r²SCAN predicts that Cl substituting for Si at the coincidence interface of tetragonal MoSi2(110) with bcc Ta(110) (most stable site, one solute atom per 1.06 nm², matched at 3:7 surface cells, rotated by 24.7°, Ta strained by 1.4% and -3.1%) (remark: an idealized interface, with no sites tried inside the Ta) has a d<sub>min</sub>(Cl-Ta) at the Cl solute of 2.51 Å, a d<sub>min</sub>(Cl-Mo) at the Cl solute of 2.53 Å, a d<sub>min</sub>(Cl-Si) at the Cl solute of 2.62 Å, a Bader charge of the Cl solute of -0.79 e and a Voronoi volume V<sub>V</sub> of solute Cl of 15.2 Å^3.